DFT results

Compound	Space group	Method	Absorptive part ε2 of the interband dielectric function averaged from 800 to 2500 nm
CaCu₅P₂	Immm	r2SCAN	18
Sc2MgNbC	P4/mmm	r2SCAN	25
Sr3Ni2As4	C2/m	r2SCAN	13
Ir6InB5	C2/m	r2SCAN	31
Ti₃CrCo₂	P4/mmm	r2SCAN	30
ZrPtAu	Cmcm	r2SCAN	5.9
Zr₂Pd₉Sn	P4/mmm	r2SCAN	31
V₅CrAl₂	I4/mmm	r2SCAN	40
Pd₅Au₅Zn₂	C2/m	r2SCAN	30
BaAu₄Ga	C2/m	r2SCAN	45
Rh2Ga2Ge	P-3m1	r2SCAN	13
W₄Cr	I4/m	r2SCAN	26
NiPt₃	I4/mmm	r2SCAN	59
CaZrCu₄Al₂	P6̄m2	r2SCAN	25
TaPdTe₅	Cmcm	r2SCAN+rVV10	23
MgIr₂Zn₃Ge₂	P3m1	r2SCAN	11
Ti3NbGa2N2	P3m1	r2SCAN	31
PdPt₂Ag	R3̄m	r2SCAN	50
Ag2Au4Ga3	Cmce	r2SCAN	58
MgAg₃Au	Cmcm	r2SCAN	40
Y6Ge3AsS2	C2/m	r2SCAN	16
Pd8CuAl2	C2/m	r2SCAN	39
Ca₂MgGa₃	Cm	r2SCAN	22
RbMnRuAs₂	I4̄m2	r2SCAN	10